First-principles data

With LAK on r²SCAN geometries, we obtain for an O atom (bonded to 3 Zn; to 4 Zn without the defect; 2.85 Å from the defect) at interstitial H (charge +1; as a hydroxyl; nearest metals Zn at 2.4 Å, Zn at 2.5 Å, Zn at 2.6 Å, Ga at 2.6 Å and In at 2.6 Å) in amorphous InGaZnO₄ cooled from the melt at 270 K/ps (remark: such values missed their lab check; a learned potential made the glass) a ¹⁷O quadrupole coupling constant (C_Q) of 5.19 MHz.

With LAK on r²SCAN geometries, we obtain for an O atom (bonded to 2 Ga and 1 Zn; 2.34 Å from the defect) at an O vacancy (charge +2; the missing O was bonded to 2 In and 2 Zn; nearest metals Zn at 1.8 Å, Zn at 2.1 Å, In at 2.3 Å, In at 2.7 Å and Ga at 3.3 Å) in amorphous In-Ga-Zn-O (In:Ga:Zn = 2:1:1) (remark: such values missed their lab check; a learned potential made the glass; includes a lasting rearrangement of the glass) a ¹⁷O quadrupole coupling constant (C_Q) of 5.06 MHz.

With LAK on r²SCAN geometries, we obtain for an O atom (bonded to 2 Ga and 1 Zn; 3.00 Å from the defect) at interstitial H (charge -1; as H on metal; nearest metals In at 1.8 Å, Zn at 2.2 Å, Zn at 2.9 Å, Zn at 2.9 Å and Ga at 3.1 Å) in amorphous In-Ga-Zn-O (In:Ga:Zn = 1:3:2) (remark: such values missed their lab check; a learned potential made the glass; usually not the lowest form at this charge; includes a lasting rearrangement of the glass) a ¹⁷O quadrupole coupling constant (C_Q) of 5.62 MHz.

Calculations on an O atom (bonded to 1 In and 3 Zn at 2.02 to 2.17 Å) in amorphous In-Ga-Zn-O (In:Ga:Zn = 1:1:2) (pristine structure from quench run 2) with r²SCAN with semicore states (remark: such values missed their lab check; a learned potential made the glass) yield a ¹⁷O quadrupole coupling constant (C_Q) of 1.69 MHz.

Calculations on an O atom (bonded to 2 In, 1 Ga and 1 Zn; 3.88 Å from the defect) at interstitial H (charge +1; as a hydroxyl; nearest metals Zn at 2.4 Å, In at 2.5 Å, Ga at 2.5 Å, Ga at 2.5 Å and Zn at 2.6 Å) in amorphous In-Ga-Zn-O (In:Ga:Zn = 2:1:2) with r2SCAN (remark: such values missed their lab check; a learned potential made the glass) yield a ¹⁷O quadrupole coupling constant (C_Q) of -3.76 MHz and a ηQ of 0.43.

With HSE06 on r²SCAN geometries, we obtain for an O atom (bonded to 1 In and 2 Ga; 2.94 Å from the defect) at an O vacancy holding two H (charge 0; as two H on metals; the missing O was bonded to 1 In and 2 Ga; nearest metals Ga at 1.8 Å, In at 2.1 Å, Ga at 2.9 Å, Ga at 3.0 Å and Ga at 3.3 Å) in a-InGaO (In:Ga = 1:1) (remark: such values missed their lab check; a learned potential made the glass; includes a lasting rearrangement of the glass) a ¹⁷O quadrupole coupling constant (C_Q) of -4.04 MHz.

Calculations on an O atom (neighbours In at 2.10 Å (which has 5 O), Zn at 2.15 Å (4 O), In at 2.15 Å (5 O), In at 2.19 Å (6 O); 2.65 Å from the defect) at an O vacancy holding one H (charge +1; as H on metal; the missing O was bonded to 3 In and 1 Ga; nearest metals In at 2.2 Å, In at 2.3 Å, Zn at 2.8 Å, In at 2.8 Å and Ga at 3.3 Å) in amorphous In-Ga-Zn-O (In:Ga:Zn = 4:1:1) with HSE06 on r²SCAN geometries (remark: such values missed their lab check; a learned potential made the glass) yield a ¹⁷O quadrupole coupling constant (C_Q) of -2.79 MHz and a ηQ of 0.51.